[r²SCAN] substitutional nitrogen (N_O) near the interface in an amorphous HfO₂-on-InGaZn₄O₇ stack, both layers amorphous, 0.2 Å into the amorphous InGaZn4O7 from interface 2, at a site bonded to 2 Hf + 1 Zn (remark: one site in one model; one charge is only metastable; the glass itself may hold the carrier; the same calculation in HSE06 missed its lab check): defect level (+1/0) above EV of a-InGaZn₄O₇ = 1.44 eV, defect level (0/-1) above EV of a-InGaZn₄O₇ = 1.79 eV
[HSE06] near-interfacial O_i defect in an a-Al₂O₃/a-InGaZn₄O₇ stack, 0.3 Å into the amorphous Al2O3 from interface 2, bonded to 3 Al at charge 0, bonded to 3 Al at charge -2 (remark: one site in one model; a metastable level; the defect moves or rebonds away from this site; not converged with the cell's size; this method missed its lab check): defect level (0/-1) above EV of a-InGaZn₄O₇ = 1.86 eV, trap depth below the conduction band of amorphous InGaZn₄O₇, 0/-1 transition = 0.61 eV, defect level (0/-1) above EV of a-Al₂O₃ = 1.83 eV, trap depth below the conduction band of amorphous Al₂O₃, 0/-1 transition = 3.60 eV, defect level (-1/-2) above EV of a-InGaZn₄O₇ = 1.41 eV, trap depth below the conduction band of amorphous InGaZn₄O₇, -1/-2 transition = 1.06 eV